DFT results

* adsorbate-free W (110) facet, surface W atom (bonded to 10 W, and to 2 C and Ru of the adsorbate; 0.1 Å below the adsorbate-free surface's top heavy atom; one of 2 alike) beside intact adsorbed tricarbonyl(1,3-cyclohexadiene)ruthenium, at a coverage of 0.88/nm²: r2SCAN+rVV10 (remark: partly dissociated, with a bond stretched by over 18%) smallest bonded W–W distance 2.64 Å, d$_{max}$(W–W) 3.25 Å, d$_{min}$(W_surf–C_ads) 2.34 Å, d$_{max}$(W–C_ads) 2.35 Å, surface–adsorbate W–Ru bond length 2.55 Å